compound, symmetry, measured, theory, result
tetragonal Ra2Fr3SbBr4, P4/mmm, -, r2SCAN+rVV10, mass density 6.45 g/cc; energy relative to the most stable decomposition products 52 meV per atom
monoclinic LiOH·H2O, C2/m, formation enthalpy = -790.5 kJ/mol for LiOH(H2O) (298 K), HSE06 hybrid DFT, formation energy per atom -1.3 eV/atom